First-principles data

r2SCAN gives the phosphorus–silicon complex (P$_{\mathrm{In}}$–Si$_{\mathrm{In}}$) in indium phosphide (InP) (net charge +1 e) (remark: such values missed their lab check, which had only other elements; one k-point can split like atoms by about 0.3 eV) a P 2p initial-state CLS (binding-energy scale, perfect-crystal reference) of one atom at a distance of 1.2 Å from the defect centre of -0.12 eV, a P 2p initial-state CLS (binding-energy scale, perfect-crystal reference) of one atom at a distance of 2.3 Å from the defect centre of 1.66 eV, an initial-state P 2p core-level binding energy shift relative to the pristine crystal, averaged over 2 atoms at 3.2 Å from the defect center (lower value of 2 inequivalent site types at that distance) of 0.59 eV, a mean P 2p BE shift vs. defect-free bulk in the initial-state approximation (2 atoms 3.2 Å from the defect centre, higher-valued of 2 groups at this distance) of 0.90 eV, an initial-state In 3d core-level binding energy shift relative to the pristine crystal, averaged over 2 atoms at 3.4 Å from the defect center (lower value of 2 inequivalent site types at that distance) of 0.18 eV and a mean In 3d BE shift vs. defect-free bulk in the initial-state approximation (2 atoms 3.4 Å from the defect centre, higher-valued of 2 groups at this distance) of 0.62 eV.
r2SCAN predicts that rhenium substituting for gallium in gallium phosphide (GaP) (net charge 0 e) (remark: such values missed their lab check, which had only other elements; one k-point can split like atoms by about 0.3 eV) has a mean initial-state P 2p binding energy shift of 4 atoms at 2.3 Å from the defect centre, relative to the pristine crystal of 0.09 eV, a Ga 2p initial-state CLS (binding-energy scale, perfect-crystal reference) of one atom at a distance of 3.8 Å from the defect centre of -0.04 eV and a mean initial-state Ga 2p binding energy shift of 11 atoms at 3.9 Å from the defect centre, relative to the pristine crystal of -0.04 eV.